Calculated properties

formula & symmetry & system & theory & remark & result \\
\hline
the gas-phase dissociation BCl3(py) → BCl2(py) + Cl & - & py: pyridine & B2GP-PLYP-D3(BJ)//ωB97X-D3(BJ) & not checked against measurements & bond dissociation energy D_0 3.79 eV \\
TiN(001)/m-ZrO2(010)/TiN(001) stack with 5.5 extra O atoms per nm² & - & Ti atom (bonded to 3 O at 1.88 to 2.54 Å and 4 N at 1.97 to 2.38 Å; 2.4 Å from the defect's centre; in the electrode's outer plane) at an N vacancy (in the electrode's outer plane) in a stack & LAK ΔSCF on r2SCAN geometries & atoms' shifts narrowly missed their lab check; one small model of the interface; includes a wider rearrangement of the stack; atoms move off their sites & Ti 2p binding energy shift with respect to the same atom without the defect -0.04 eV \\
Hf (single atom) / free-standing pristine 1L 1T-PtSe2 & - & - & HSE06+rVV10 on r2SCAN+rVV10 geometries & the same calculation in r2SCAN+rVV10 missed its lab check; may not be converged & saddle-point energy for permeation relative to the free atom -6.22 eV \\
NH2-functionalized α-cristobalite SiO2(101) (4.9 groups nm⁻²) & - & butanethiol adsorbed, lateral cell area 1.63 nm², under 10 Pa of gas & transition-state theory on ωB97M-V//r2SCAN+rVV10 & not checked against measurements; the slab has a lower form; the surface is metastable, as it has a lower form & log10 θeq of the intact molecule at 250 °C, neglecting reactions -7.2 \\
gas-phase dissociative electron attachment e⁻ + Ta(NtBu)(OH)3 → Ta(NtBu)(OH)2⁻ + OH & - & - & B2GP-PLYP-D3(BJ)//ωB97X-D3(BJ) & not checked against measurements & thermodynamic threshold energy at 0 K 4.57 eV \\
gas-phase dissociation SiH2(OMe)2 → SiH2(OMe) + OCH3 & - & - & CCSD(T)//ωB97X-D3(BJ) & not checked against measurements & bond dissociation energy D_0 5.11 eV \\
gas-phase reaction Al(C2H5)2Cl → AlH(C2H5)Cl + C2H4 & - & - & transition-state theory on ωB97M(2)//PBE0-D3(BJ) with Lindemann falloff & the same calculation in ωB97M-V missed its lab check on main-group rates & log10 of the rate constant in s⁻¹ at 300 °C in 100 Pa of N2 -0.6 \\
hcp Ru(0001) / Pnma Ru2Si(010) junction & - & bottom-up sequence, lattice matching 12:2 (surface cells), largest strain 2.6%, in-plane rotation of close-packed rows 5° per successive crystal & r2SCAN meta-GGA & an idealized interface & interface interlayer spacing, Ru below, Ru2Si above 2.15 Å; d_min(Ru–Si) across the lower Ru/upper Ru2Si interface 2.42 Å; shortest Ru-Ru distance (between the lower Ru and the upper Ru2Si) 2.50 Å \\
initially bare α-MoO3(010), after replacing 10.8 O per nm² by 2 F each & - & 1.29 nm² cell & r2SCAN+rVV10 & a rebuilt layer, which a real surface needn't reach; from a provisional projection; the slab may be too thin & initial mean ICOHP of intact Mo–O backbonds, surface Mo later bonded to 2 added F -5.96 eV; ICOHP_avg,after of retained Mo–O back bonds for surface Mo coordinated by 2 added F -6.12 eV \\
gaseous ScCl2Br & - & name: bromodichloroscandium & ωB97X-D3(BJ) & - & Hirshfeld charge on Sc 0.66 e; Hirshfeld charge on each Cl atom -0.23 e; Hirshfeld charge on Br -0.20 e \\
GeSi3 & P-4m2 & Pb at the Si position (Pb_Si), ordered alloy, 2g site coordinated by 2 Si and 2 Ge, mean distance 2.38 Å & DD-RSH-CAM & this method missed its lab check & sole stable charge state 0.00 e \\
Y-doped polar orthorhombic (Pca2_1) ZrO2 with Y on 6.25% of cation sites, compensating vacancies on 1.56% and uncompensated vacancies on 1.56% of the O sites & - & zero external stress, one Zr30Y2O62 SQS supercell, one domain, index 1 for the long axis and 3 for the polar axis, pointing along P relative to fluorite & r2SCAN+rVV10 & not checked against measurements & piezoelectric modulus d33 -3.3 pm/V; piezoelectric modulus d31 -0.1 pm/V; piezoelectric modulus d32 -3.2 pm/V; piezoelectric modulus d15 -1.3 pm/V; piezoelectric modulus d24 9.5 pm/V; piezoelectric strain coefficient d33,f of a laterally clamped film, along c -4.47 pm/V \\
Cl-terminated Si(100)-(2×1) (one Cl per dimer atom) & - & etch step (*Si)2(*SiCl)SiCl + HCl(g) → (*Si)(*SiCl)SiCl2 + *SiH (HCl breaking the Si-Si back bond; biaxially strained by -2%), 1.14 nm² surface cell & RPBE//r2SCAN+rVV10 & not checked against measurements & binding energy of the reactant to the surface (negative if bound) 0.06 eV; relative energy of the product (separated reactants = 0) 1.13 eV \\
reaction Ru(C6H6)(chd)* → Ru(cyclo[CH2CHCHCHCHCH])(C6H6)* + H* on Ru(0001) precovered with 7.5 H per nm² & - & 1.59 nm² cell, chd: 1,3-cyclohexadiene & harmonic transition-state theory on r2SCAN+rVV10//rev-vdW-DF2 & the same calculation in rev-vdW-DF2 missed its lab check on clean surfaces' barriers; may be too fast, as any rise to the separated fragments isn't counted & log10 of the rate constant of the forward reaction in s⁻¹ at 200 °C -0.2; log10 of the rate constant of the forward reaction in s⁻¹ at 300 °C 2.0; log10 of the rate constant of the forward reaction in s⁻¹ at 400 °C 3.7 \\
amorphous InGaZnO4 (cooled at 3 K/ps) & - & Ga atom (bonded to 4 O at 1.79 to 1.91 Å), defect-free, quenched sample 2 & LAK on r2SCAN geometries & such values missed their lab check; a learned potential made the glass; the sign means little, as η is near 1 & ⁷¹Ga quadrupolar coupling constant C_Q 12.2 MHz \\
gaseous SeO2Br⁺ & - & singlet, rearranged, cation of: bromodioxoselenium & ωB97X-D3(BJ) & - & vibrational wavenumber in the harmonic approximation (mode 1 out of 6, lowest first) 137 cm⁻¹; vibrational wavenumber in the harmonic approximation (mode 2 out of 6, lowest first) 201 cm⁻¹; vibrational wavenumber in the harmonic approximation (mode 3 out of 6, lowest first) 340 cm⁻¹; vibrational wavenumber in the harmonic approximation (mode 4 out of 6, lowest first) 581 cm⁻¹; vibrational wavenumber in the harmonic approximation (mode 5 out of 6, lowest first) 847 cm⁻¹; vibrational wavenumber in the harmonic approximation (mode 6 out of 6, lowest first) 1138 cm⁻¹ \\